Simulation summary

1. fluorinated monoclinic HfO2(-111), with 18.3 F per nm², one impact of a neutral 50 eV Ne atom, incident along the normal, on a line that passes 1.14 Å from F 1.0 Å above the top and 1.30 Å from Hf 0.5 Å below the top, slab at 0 K, depths below the host's highest atom, negative above it: r2SCAN molecular dynamics (remark: one trajectory, not a mean) E_kin,proj(t = 0.6 fs) 50.00 eV, E_kin,proj(t = 3.6 fs) 49.81 eV, E_kin,proj(t = 6.6 fs) 47.92 eV, E_kin,proj(t = 9.7 fs) 40.47 eV, E_kin,proj(t = 13.1 fs) 37.70 eV, E_kin,proj(t = 16.5 fs) 33.66 eV